Calculated properties

With r2SCAN+U shifted to the HSE06 gap, we obtain for NiRb₃O₃ in Cmcm a refractive index at long wavelengths of 1.77, an electronic permittivity of 3.14, a refractive index at 589 nm of 1.86, a birefringence at long wavelengths of 0.291, a birefringence at 589 nm of 0.400 and a Abbe number of 8.0.
Calculations on PuLi₅O₅ in C2/m with r2SCAN shifted to the HSE06 gap yield a refractive index at long wavelengths of 1.86, an electronic permittivity of 3.45, a refractive index at 589 nm of 1.90, a birefringence at long wavelengths of 0.063, a birefringence at 589 nm of 0.070 and a Abbe number of 28.
Calculations on PtAgF₆ in C2/c with r2SCAN shifted to the HSE06 gap yield a refractive index at long wavelengths of 2.30, an electronic permittivity of 5.27, a refractive index at 589 nm of 2.75, a birefringence at long wavelengths of 0.645, a birefringence at 589 nm of 1.058 and an onset of direct absorption at 1 per μm of 1.62 eV.
With r2SCAN shifted to the HSE06 gap, we obtain for Cs₃PrP₂O₈ in P3̄m1 a refractive index at long wavelengths of 1.67, an electronic permittivity of 2.79, a refractive index at 589 nm of 1.69, a birefringence at long wavelengths of 0.019, a birefringence at 589 nm of 0.021 and a Abbe number of 59.
Calculations on Nb₁₀SrSiO₁₉ in P6₃ with r2SCAN shifted to the HSE06 gap yield a refractive index at long wavelengths of 3.12, an electronic permittivity of 9.71, a refractive index at 589 nm of 3.13, a birefringence at long wavelengths of 0.322, a birefringence at 589 nm of 0.467 and an onset of direct absorption at 1 per μm of 1.20 eV.
With r2SCAN shifted to the HSE06 gap, we obtain for PaMg₂Rb₃O₆ in C2/m a refractive index at long wavelengths of 1.80, an electronic permittivity of 3.25, a refractive index at 589 nm of 1.83, a birefringence at long wavelengths of 0.034, a birefringence at 589 nm of 0.036 and a Abbe number of 48.
Calculations on TlRbGeO₃ in P1̄ with r2SCAN shifted to the HSE06 gap yield a refractive index at long wavelengths of 1.84, an electronic permittivity of 3.39, a refractive index at 589 nm of 1.89, a birefringence at long wavelengths of 0.067, a birefringence at 589 nm of 0.073 and a Abbe number of 22.
Calculations on MnMgTl₂O₆ in R3 with r2SCAN shifted to the HSE06 gap yield a refractive index at long wavelengths of 2.46, an electronic permittivity of 6.05, a refractive index at 589 nm of 2.65, a birefringence at long wavelengths of 0.169, a birefringence at 589 nm of 0.190 and an onset of direct absorption at 1 per μm of 2.74 eV.